crystal & case & theory & remark & result \\
\hline
interstitial O in a non-crystalline In-Ga-Zn mixed oxide (In:Ga:Zn = 1:2:1 by moles of metal) & mean over 3 sites with 2 Ga + 1 Zn around the defect's anion & HSE & a learned potential made the glass; not checked against measurements; it may sooner change its charge at some sites; a lower hop is often missed & lowest single-hop barrier (charge -2, the spare oxide ion moves on) 0.78 eV \\
interstitial H$_{2}$ molecule in amorphous In-Ga-Zn oxide (In:Ga:Zn = 4:2:3) & averaged over void-adjacent sites & HISS & a learned potential made the glass; not checked against measurements & lowest E$_{m}$ (single H$_{2}$ hop, q = 0) 1.35 eV \\